DFT results

GGA-PBEsol predicts that CaSiTeO6 in P-6c2 has an average electron effective mass of 0.56 m_e.
rVV10 gives Ba4Cl3FAt4 in I-42m an average electron effective mass of 0.44 m_e.
r2SCAN+D3(BJ) predicts that K2AsBr5 in C2 (remark: doubtful) has an average electron effective mass of 0.76 m_e.
LDA (VWN) predicts that RbInO2 in R3m has an average electron effective mass of 0.27 m_e.
HISS+SOC gives CsCuC2 in P4/mmm an average electron effective mass of 0.48 m_e.
r²SCAN gives TlCdFBr2 in P2_1/m an average electron effective mass of 0.51 m_e.
EV93 predicts that CaClI in C2/m (remark: doubtful) has an average electron effective mass of 1.39 m_e.
r²SCAN gives MgPb4S5 in R3m an average electron effective mass of 0.97 m_e.
r2SCAN+D3(BJ) gives Ag2NaIrH6 in Fm-3m an average electron effective mass of 0.62 m_e.
r2SCAN+rVV10+SOC gives AgCuIn2Se2S2 in P1 an average electron effective mass of 0.06 m_e.
r²SCAN predicts that Cd2Ga2O5 in R3m has an average electron effective mass of 0.16 m_e.
LDA predicts that Zn3S2Te in I-4m2 has an average electron effective mass of 0.14 m_e.